Computed values

CsCa(NO2)3 (R3), electrons
functional: r2SCAN with spin–orbit coupling
remark: The electrons are so heavy that they may hop rather than move in bands, which the calculation assumes
S (900 K, doping 1e+18 cm⁻³): -856 uV/K
S (900 K, doping 1e+19 cm⁻³): -658 uV/K
S (900 K, doping 1e+20 cm⁻³): -460 uV/K
S (900 K, doping 1e+21 cm⁻³): -260 uV/K

Ir₃ScSi₇ (R3̄c), p-type carriers
functional: HSE06 with spin–orbit coupling
S (900 K, doping 1e+18 cm⁻³): -19 uV/K
S (900 K, doping 1e+19 cm⁻³): -10 uV/K
S (900 K, doping 1e+20 cm⁻³): 57 uV/K

CsPO₂F₂ (Pnma), CB electrons
functional: HSE06 with spin–orbit coupling
S (900 K, doping 1e+18 cm⁻³): -550 uV/K
S (900 K, doping 1e+19 cm⁻³): -353 uV/K
S (900 K, doping 1e+20 cm⁻³): -168 uV/K

ordered PbZr₀.₇₅Ti₀.₂₅O₃ (I4mm), CB electrons
functional: r2SCAN with spin–orbit coupling
S (900 K, doping 1e+18 cm⁻³): -512 uV/K
S (900 K, doping 1e+19 cm⁻³): -316 uV/K
S (900 K, doping 1e+20 cm⁻³): -141 uV/K
S (900 K, doping 1e+21 cm⁻³): -56 uV/K

rhombohedral YOF (R3̄m), CB electrons
functional: r2SCAN with spin–orbit coupling
S (900 K, doping 1e+18 cm⁻³): -757 uV/K
S (900 K, doping 1e+19 cm⁻³): -559 uV/K
S (900 K, doping 1e+20 cm⁻³): -360 uV/K
S (900 K, doping 1e+21 cm⁻³): -163 uV/K

cubic double perovskite UZnBa₂O₆, CB electrons
functional: HSE06 with spin–orbit coupling
remark: The electrons are so heavy that they may hop rather than move in bands, which the calculation assumes
S (900 K, doping 1e+18 cm⁻³): -822 uV/K
S (900 K, doping 1e+19 cm⁻³): -629 uV/K
S (900 K, doping 1e+20 cm⁻³): -430 uV/K
S (900 K, doping 1e+21 cm⁻³): -227 uV/K

Ba₃P₂S₈ (P3̄m1), p-type carriers
functional: HSE06 with spin–orbit coupling
S (900 K, doping 1e+18 cm⁻³): 681 uV/K
S (900 K, doping 1e+19 cm⁻³): 483 uV/K
S (900 K, doping 1e+20 cm⁻³): 291 uV/K
S (900 K, doping 1e+21 cm⁻³): 146 uV/K

InScF₆ (R3̄), p-type carriers
functional: HSE06 with spin–orbit coupling
remark: The holes are so heavy that they may hop rather than move in bands, which the calculation assumes
S (900 K, doping 1e+18 cm⁻³): 931 uV/K
S (900 K, doping 1e+19 cm⁻³): 733 uV/K
S (900 K, doping 1e+20 cm⁻³): 534 uV/K
S (900 K, doping 1e+21 cm⁻³): 336 uV/K